First-principles data

- the reaction Nb(CH3)3Cl2* → Nb(CH3)3Cl* + Cl* on Si-terminated NbSi2(10-12) precovered with 7.8 Cl per nm², 1.53 nm² cell: harmonic transition-state theory on RPBE//rev-vdW-DF2 (remark: the surface itself rearranges; an adsorbed state may be short-lived; the layer has a lower arrangement that the search missed; the layer rearranges into a higher form than its reference, and a lower one may exist; may be too fast, as any rise to the separated fragments isn't counted; the reactant is unbound in this method, so this means little) log10 of the forward rate constant in s⁻¹ at 200 °C -51.7, log10 of the forward rate constant in s⁻¹ at 300 °C -41.1, log10 of the forward rate constant in s⁻¹ at 400 °C -33.7